{"compound": "CuNi₂Mo", "space_group": "P4/mmm", "system": "(110) slab, 7.3 Å thin film", "method": "r2SCAN", "WF [eV]": 4.5}
{"compound": "NpPt", "space_group": "Cmcm", "system": "(010) surface, 10.3 Å film", "method": "LDA", "WF [eV]": 3.3}
{"compound": "SnCa₃", "space_group": "P6₃/m", "system": "(0001) slab, 11.0 Å thin film", "method": "vdW-DF3-opt1", "WF [eV]": 3.2}
{"compound": "Ta₃Te₄", "space_group": "P6₃/m", "system": "(0001) slab, 8.9 Å thin film", "method": "r2SCAN", "WF [eV]": 4.4}
{"compound": "ordered Hf₀.₇₅Zr₀.₂₅C", "space_group": "P4/mmm", "system": "(110) slab, 6.9 Å thin film", "method": "PBEsol", "WF [eV]": 3.9}
{"compound": "PdIrRu", "space_group": "P3m1", "system": "(11-20) slab, 8.1 Å thin film", "method": "r²SCAN+SOC", "WF [eV]": 4.7}
{"compound": "O′3-type Na₃SbCo₂O₆", "system": "(010) slab, 9.1 Å thin film", "method": "BLYP", "WF [eV]": 3.1}
{"compound": "Cu₂Au", "space_group": "I4₁/amd", "system": "(001) slab, 17.2 Å thin film", "method": "HISS", "WF [eV]": 4.7}
{"compound": "NiCoFe₃", "system": "(11-20)-oriented film, film thickness ~7 Å", "method": "HSE06", "remark": "not the ground state", "WF [eV]": 4.0}
{"compound": "Pd₃MgP", "system": "(010)-oriented film, slab thickness of about 8 Å, indexed in the ordered cell, Mg atoms nearest the surface replaced with Li", "method": "HSE06", "WF [eV]": 4.4}
{"compound": "ZnFe₈", "space_group": "I4/mmm", "system": "(110) slab, 11.9 Å thin film", "method": "r²SCAN+rVV10", "WF [eV]": 4.9}
{"compound": "Zr₂Sc₆O", "space_group": "C2/m", "system": "(100) slab, 5.8 Å thin film", "method": "PBEsol", "WF [eV]": 3.4}
{"compound": "PtSrAs", "system": "(11-20)-oriented film, slab thickness of about 11 Å, indexed in the ordered cell, Sr atoms nearest the surface replaced with Ca", "method": "HSE06", "WF [eV]": 4.2}
{"compound": "Cu₃Co", "space_group": "C2/m", "system": "(010) slab, 7.4 Å thin film", "method": "r2SCAN", "WF [eV]": 4.4}
{"compound": "Ga₃Ba₂Si", "space_group": "P-6m2", "system": "(11-20) slab, 4.3 Å thin film", "method": "PBEsol", "WF [eV]": 3.0}
{"compound": "ZnRhMg", "space_group": "I4/mmm", "system": "(001) slab, 6.8 Å thin film", "method": "HSE06", "WF [eV]": 3.9}
{"compound": "NiTi₂As", "space_group": "P2₁/m", "system": "(010) slab, 7.1 Å thin film", "method": "HSE06", "WF [eV]": 3.6}
{"compound": "SnZnCa", "space_group": "P6₃mc", "system": "(10-10) slab, 8.0 Å thin film", "method": "r2SCAN", "WF [eV]": 4.1}
{"compound": "Nb2Rh", "space_group": "I4/mcm", "system": "(100) surface, 12.4 Å film", "method": "r²SCAN+SOC", "WF [eV]": 3.8}
{"compound": "Ni₅Rh₄", "system": "(100)-oriented film, ≈8-Å-thick layer, film plane {110} in the underlying cubic frame, outermost Ni exchanged for Fe", "method": "r2SCAN", "remark": "doubtful", "WF [eV]": 4.2}
{"compound": "KNaEuNbO5", "space_group": "P4/nmm", "system": "(100) surface, 11.3 Å film", "method": "PBEsol", "WF [eV]": 3.4}
{"compound": "ordered Hf₀.₈Zr₀.₂S₀.₂Te₁.₈", "system": "isolated sheet", "method": "HSE06", "WF [eV]": 4.8}
{"compound": "Cr₂FeSe₄", "space_group": "C2/m", "system": "(110) slab, 17.0 Å thin film", "method": "mBEEF", "WF [eV]": 5.2}
{"compound": "Mg3ScNi4", "space_group": "P4/mmm", "system": "(110) surface, 6.5 Å film", "method": "r2SCAN", "WF [eV]": 4.1}
{"compound": "AgPtY", "system": "(010)-oriented film, ca. 14 Å thick, in the ordered crystal's own setting", "method": "PBEsol+U", "WF [eV]": 2.7}
{"compound": "Ir₂NpSi₂", "space_group": "P4/nmm", "system": "(100) slab, 4.1 Å thin film", "method": "PBEsol", "remark": "not the ground state", "WF [eV]": 3.7}
{"compound": "La3Ti2N6", "system": "(101) film, about 8 Å thick (on the ordered crystal's own axes), with Zr for the outermost Ti", "method": "PBEsol", "WF [eV]": 3.9}
{"compound": "Sc₅MgN₆", "space_group": "C2/m", "system": "(010) slab, 4.7 Å thin film", "method": "HSE06", "WF [eV]": 3.9}
{"compound": "tetragonal triuranium silicide", "system": "(101) slab, 9.7 Å thin film", "method": "HSE06", "WF [eV]": 3.5}
{"compound": "Pd₄Mn", "space_group": "I4/m", "system": "(001) slab, 3.9 Å thin film", "method": "vdW-DF-C09", "remark": "not the ground state; doubtful", "WF [eV]": 5.0}
{"compound": "PtRh₂V₃", "space_group": "P4/mmm", "system": "(110) slab, 7.6 Å thin film", "method": "HSEsol", "WF [eV]": 4.8}
{"compound": "In₄Pd", "space_group": "P4/nbm", "system": "(001) slab, 11.6 Å thin film", "method": "r2SCAN", "WF [eV]": 3.7}